Computed values

[r²SCAN] Pt9Ti2Ge (space group P4/mmm): theoretical Eg^SOC = 0.00 eV
[r²SCAN] Fe4Pd5Au (space group P4/mmm): theoretical Eg^SOC = 0.00 eV
[r²SCAN] Fe8HfMg3 (space group R3m): theoretical Eg^SOC = 0.00 eV
[r²SCAN] In4AuPt2 (space group R-3m): theoretical Eg^SOC = 0.00 eV
[r²SCAN] Ta4VFe3 (space group Pmmm): theoretical Eg^SOC = 0.00 eV
[HSE] HgSn2Bi2 (space group P4/mbm): theoretical Eg^SOC = 0.00 eV
[r²SCAN] Sr2Pd4Ge3Sb (space group P-4m2): theoretical Eg^SOC = 0.00 eV
[r²SCAN] cubic Laves phase Ir2Th: theoretical Eg^SOC = 0.00 eV; vs lab value: band gap = 0 eV (a metal, no gap)
[r²SCAN] Pt3Co2Fe (space group Cmmm): theoretical Eg^SOC = 0.00 eV
[r²SCAN] AgPt2V (space group P4/mmm): theoretical Eg^SOC = 0.00 eV
[r2SCAN+rVV10] copper germanium telluride (Cu2GeTe3) (space group Cc): theoretical Eg^SOC = 0.00 eV
[HSE] In6PdSb2 (space group P-62m): theoretical Eg^SOC = 0.00 eV
[HSE] Bi3Te2Se (space group P-3m1): theoretical Eg^SOC = 0.00 eV
[r²SCAN] L12 Pt3Y: theoretical Eg^SOC = 0.00 eV
[r²SCAN] CuIrY2 (space group Fm-3m): theoretical Eg^SOC = 0.00 eV
[r²SCAN] Zn3PtLa2 (space group Pmm2): theoretical Eg^SOC = 0.00 eV
[r²SCAN] Au12La (space group I4/mmm): theoretical Eg^SOC = 0.00 eV
[r²SCAN] Os2CeB2 (space group Fddd): theoretical Eg^SOC = 0.00 eV
[r2SCAN+U] CuPt3O6 (space group Cmmm): theoretical Eg^SOC = 0.00 eV
[r²SCAN] Pt3Pd12Ni (space group P4/mmm): theoretical Eg^SOC = 0.00 eV
[HSE] SnPdNiLaSb (space group P4/nmm): theoretical Eg^SOC = 0.00 eV
[r²SCAN] TiThSi3 (space group P63/mmc): theoretical Eg^SOC = 0.00 eV
[r²SCAN] Pt2RhTa (space group Amm2): theoretical Eg^SOC = 0.00 eV
[HSE] Ni4Ti2HfAs4 (space group Pm): theoretical Eg^SOC = 0.00 eV
[HSE] W2CrLi4SbO12 (space group P1): theoretical Eg^SOC = 2.74 eV
[r²SCAN] Pt3RhCa2Si4 (space group P-4m2): theoretical Eg^SOC = 0.00 eV
[r²SCAN] Al3ZnPa2 (space group P63/mmc): theoretical Eg^SOC = 0.00 eV
[HSE] La8GeTe4S3 (space group R-3m): theoretical Eg^SOC = 0.00 eV
[HSE] Sn2BiAgTe4 (space group P2/m): theoretical Eg^SOC = 0.00 eV
[r²SCAN] BiZn6Ag6 (space group Immm): theoretical Eg^SOC = 0.00 eV
[r2SCAN+rVV10] Hf2PS2 (space group R-3m): theoretical Eg^SOC = 0.00 eV
[r²SCAN] TaSnYb2O6 (space group C2/m): theoretical Eg^SOC = 0.00 eV